crystal, space group, case, theory, result
tetragonal Nb8N, P4_2/mnm, "fluorine substitutional on nitrogen (F_N), 1 out of 4", DFT-r2SCAN, a 9.611 Å; length of lattice vector c 3.278 Å; average distance from the dopant site to its 6 nearest neighbors 2.303 Å; volume change per atom 0.625 %
orthorhombic Fe2Pt3Ni3, F222, "neutral vacancy on the platinum sublattice (V_Pt) (next to 4 Fe, 6 Ni and 2 Pt), 32-atom simulation cell", r2SCAN+rVV10, electronic DOS in a window of about ±0.4 eV centered on the Fermi energy 0.566 states/eV per atom; spin polarisation of the electronic states near the Fermi level -47.34 %; total magnetic moment per cell 40.4 μB; highest spin magnetic moment among all atomic sites 3.428 μB
monoclinic NbVO5, P2_1/m, -, HSE06+D3, nearest-neighbor distance averaged over V atoms 1.641 Å; nearest-neighbor distance averaged over Nb atoms 1.687 Å
Rb2MoO2S2, C2/c, -, DFT-HSE06, atomic volume 27 Å3/atom